{"formula": "antiperovskite Ca3SnO", "sg": "Pm-3m", "case": "+0.75% uniaxial strain along [001]", "xc": "DFT (PBE)", "ρ [g/cm³]": 3.699, "mean nearest-neighbour (NN) spacing [Å]": 2.625, "minimum distance from O to its nearest neighbors [Å]": 2.420, "distance from oxygen to the furthest atom in its first coordination sphere [Å]": 2.442, "average transverse strain [%]": -0.175}
{"formula": "CsRbF2", "sg": "P4/mmm", "xc": "AM05", "me* [m_e]": 0.43}
{"formula": "Zn3MoN4", "sg": "Pmc2_1", "xc": "PET-OMAD-S (machine-learned potential)", "B0 [GPa]": 118}
{"formula": "metallic silver", "sg": "Fm-3m", "xc": "DFT (PBE)", "c44 [GPa]": 41.19, "expt.": "C44 45.5 GPa (single crystal, 298 K)"}
{"formula": "PbZnS2", "sg": "P3m1", "xc": "PET-MAD-S 1.6 (machine-learned potential)", "atomic volume [Å^3/atom]": 26.3}
{"formula": "Al3N2Sb", "sg": "P3m1", "xc": "DFT (PBE)", "ρ [g/cm³]": 4.063, "mean nearest-neighbour (NN) spacing [Å]": 2.051, "length of lattice vector a [Å]": 3.116, "c lattice constant [Å]": 11.22, "average distance from the Sb site to its 4 nearest neighbors [Å]": 3.028}
{"formula": "Pb2AlTaO6", "sg": "P4/mmm", "case": "biaxial ε∥ = -1%, (001) plane", "xc": "PET-OMAD-S+D3(BJ) (machine-learned potential)", "atomic volume [Å^3/atom]": 11.8}
{"formula": "Ge3Si13", "sg": "Cm", "case": "biaxial ε∥ = -0.8%, (001) plane", "xc": "GFN1-xTB (tight binding)", "me* [m_e]": 0.35}
{"formula": "gallium monophosphide", "sg": "P6_3/mmc", "xc": "DFT-LDA", "lowest optical phonon frequency at Γ (imaginary shown as negative) [1/cm]": -131.7}
{"formula": "CdSn2ZnO4", "sg": "P4/nmm", "xc": "HSE06 hybrid DFT", "calculated band gap [eV]": 1.58}
{"formula": "HfSn3O8", "sg": "I-42m", "case": "under 7.5 GPa", "xc": "DFT (PBEsol)", "atomic volume [Å^3/atom]": 10.9}
{"formula": "K3Mo2O7Br", "sg": "P6_3/mmc", "xc": "DFT (PBEsol)", "remark": "without LO-TO splitting", "highest phonon wavenumber at q = 0 (without LO–TO splitting) [1/cm]": 958}
{"formula": "Re2S3Te", "sg": "P3m1", "xc": "DFT-LDA", "remark": "doubtful: it includes the strain energy of another functional's geometry", "ΔEf [eV/atom]": -0.30}
{"formula": "Pb8S7Se", "sg": "P2/m", "case": "biaxial ε∥ = +0.75%, (001) plane", "xc": "MACE-MPA-0 (machine-learned potential)", "E_strain [meV atom⁻¹]": 0.634, "mean in-plane normal stress in the tension-positive convention [GPa]": 0.487}
{"formula": "InGaAlAs3", "sg": "Imm2", "xc": "PBE+rVV10L", "remark": "doubtful: the gap is so narrow that the bands may be inverted", "me* [m_e]": 0.02}
{"formula": "CuCrTe2", "sg": "P-3m1", "xc": "DFT (PBEsol)", "length of lattice vector a [Å]": 4.089, "c lattice constant [Å]": 5.676, "ρ [g/cm³]": 7.489, "mean nearest-neighbour (NN) spacing [Å]": 2.749}